crystal	space group	case	theory	remark	result
NaSr₄SnSe₃S	Pmmn	-	DFT-r2SCAN	-	D_calc 4.17 g/cc; decomposition energy (negative if stable) 40 meV/atom; atomization energy per atom 4.14 eV atom⁻¹
MoAlSi (molybdenum aluminum silicide)	Pnma	-	DFT-r2SCAN	-	shear modulus 107 GPa; modulus of elasticity in tension 268 GPa
La2Ti3O9	Cm	-	DFT-r2SCAN	-	cell volume per atom 13 Å³/atom
Cu₄NiPt₄IrTe₁₁I₄	C2/m	-	r2SCAN+rVV10	-	D_calc 8.09 g/cc; decomposition energy (negative if stable) 81 meV/atom; atomization energy per atom 3.73 eV atom⁻¹; electronic density of states at the Fermi level N(E_F) 0.20 per eV per atom
K₃NaRu₂O₈ (potassium sodium ruthenium oxide)	C2/c	(100) slab	DFT-r2SCAN	-	surface energy 0.4 J/m2
LiSbTe2	R-3m	-	LAK	-	calculated difference between the direct and fundamental band gaps (LAK) 0.11 eV
CsTa₆Si₆N₁₅F	P6̄	-	DFT-r2SCAN	-	total magnetic moment per atom 0.1 μ_B/atom
Sr₃Ca₉N₈ (strontium calcium nitride)	R3̄	(0001) slab	r2SCAN+U	-	surface energy 0.7 J/m2
Na₅In₂Ga₃O₁₀ (sodium indium gallium oxide)	C2/m	Na vacancy (VNa)	the study of a defect (r2SCAN+rVV10, against HSE06's band edges, with one trapped carrier's self-interaction removed)	-	defect formation energy for a midgap Fermi level, minimized over the allowed atomic chemical potentials 0.71 eV
Cs₃ScAs₂ (cesium scandium arsenide)	Ibam	(010) slab	DFT-r2SCAN	-	surface energy 0.1 J/m2
intermetallic Mn₂Co₅Ir₁₃	P3m1	-	DFT-r2SCAN	the magnetic order is undecided	maximum magnetic moment on an individual atom 3.41 μB; μ_0M 0.54 T; magnitude of the spin polarization at the Fermi level 2 %; ferromagnetic stabilization energy relative to the lowest competing magnetic order -22 meV per magnetic atom
Cu2MgGeSe4	I-4	-	DFT-r2SCAN	-	D_calc 4.95 g/cc; decomposition energy (negative if stable) 25 meV/atom; atomization energy per atom 3.51 eV atom⁻¹